Task: estimate the DFT (PBEsol) result for a sheet of Mn2CoO6 (remark: not the ground state).
Answer: lattice parameter a 2.825 Å, lattice parameter b 14.59 Å and distance between the outermost atomic planes 1.933 Å

Task: estimate the r2SCAN meta-GGA result for MgRhCoSi (space group F-43m).
Answer: lattice parameter a 5.812 Å, volumetric mass density 7.248 g/cc, ⟨d_NN⟩ 2.517 Å and minimum atomic pair distance r_min 2.517 Å

Q: What does r2SCAN+D3(BJ) give for HgO (space group C2/c)?
A: The lattice parameter a is 6.377 Å, the lattice parameter b is 3.524 Å and the lattice parameter c is 6.606 Å.

Q: What does r2SCAN meta-GGA give for Ga₂Zn₆Y (space group P4/mmm)?
A: The lattice parameter a is 4.035 Å and the lattice parameter c is 8.991 Å.